DFT results

According to PBEsol, a single Ir adatom on Hf(0001) has a nearest-neighbour distance to Hf at the preferred adsorption site of 2.50 Å, an elevation above the unadsorbed surface's outermost atom at the energetically lowest site of 1.77 Å, an unsigned Hirshfeld spin moment of the adatom in its ground-state adsorption site of 0.00 Bohr magnetons and a relative energy of the hcp site with respect to the fcc site of 0.400 eV. According to r2SCAN+rVV10//rev-vdW-DF2, the SiCl3–H bond-breaking step SiHCl3* → SiCl3* + H* on Si-terminated Mo3Si(110) with 3.7 PF3 nm⁻² preadsorbed (in-plane cell area 1.35 nm²) (remark: the same calculation in rev-vdW-DF2 missed its lab check on clean surfaces' barriers) has an activation energy (Ea) relative to the adsorbed reactant state of 0.46 eV. According to r2SCAN+rVV10, an O atom (bonded to H and C, and to Al of the surface) of intact adsorbed MeOH on bare a-Al2O3 (adsorption density 0.90 nm⁻²) (remark: one small patch, and a learned potential made the glass; at best metastable, as a reacted form is lower) has an O-H bond distance of 0.97 Å, an O-C bond distance of 1.45 Å, an adsorbate–surface O–Al bond length of 1.93 Å and a vertical position with respect to the top non-H surface atom prior to adsorption of 0.3 Å. According to r²SCAN, Zn2SnO4 (P4122) with Ge on 6.25% of the Zn sites (1.5×10²¹ cm⁻³) (periodic array of neutral dopants, site beside 4 O, at the undoped r2SCAN lattice, site symmetry 2, no spin-orbit coupling) (remark: not checked against measurements; another form is close in energy, and other methods may prefer it) has a VBM shift upon doping, with host-core alignment of -0.026 eV, a spectral weight PKm(k) of the valence band edge state of 97 % and a Ge character of the VBM of 0.1 %.